Computed values

* SnZnP14 (Pnma, No. 62): r2SCAN meta-GGA B_0 30 GPa